Simulation summary

TaIr3Al2 (P-3m1) was studied in r²SCAN, where its computed bandgap energy equals 0.00 eV.
Sn8WO12(SO4)7 (No. 5) was studied in r2SCANh, where its computed bandgap energy equals 4.68 eV.
Within G0W0 with spin-orbit coupling, Zn2BeO3 (No. 36) is found to have a computed bandgap energy of 4.67 eV.
Within GGA-PBEsol, Ti3InC2 (P63/mmc) is found to have a computed bandgap energy of 0.00 eV.
ordered ZnSe0.75S0.25 (No. 160) was studied in DD-RSH-CAM with spin-orbit coupling, where its computed bandgap energy equals 2.96 eV.
Within r2SCAN+rVV10, Li2Ba5W3O15 (No. 186) is found to have a computed bandgap energy of 2.43 eV.
wurtzite ZnSe (No. 186) was studied in DD-RSH-CAM with spin-orbit coupling, where its computed bandgap energy equals 2.97 eV. In experiments on it, the band gap is 2.8 eV (wurtzite, 0 K, direct).
In16PbAs15 (I-43m) (no spin) was studied in r2SCAN+rVV10, where its computed bandgap energy equals 0.00 eV.
Within HSE, Cu3AsSeS3 (No. 8) is found to have a computed bandgap energy of 0.40 eV.
monoclinic HfMo2O8 (No. 15) was studied in G0W0 with spin-orbit coupling, where its computed bandgap energy equals 4.82 eV.
NaAgBi (No. 129) was studied in r2SCAN+rVV10, where its computed bandgap energy equals 0.00 eV.
MgHf3N4 (No. 221) was studied in HSE, where its computed bandgap energy equals 0.00 eV.
Mg16Zn7BeSe16S8 (No. 6) was studied in r2SCANh, where its computed bandgap energy equals 3.80 eV.
ThRu2P2 (Pnma) was studied in HSE, where its computed bandgap energy equals 0.56 eV.
Ag8Hg7CrSb8Se16 (No. 1) was studied in r2SCAN+rVV10, where its computed bandgap energy equals 0.07 eV.
Within r2SCAN+rVV10, TaNb3V4O20 (No. 6) is found to have a computed bandgap energy of 2.38 eV.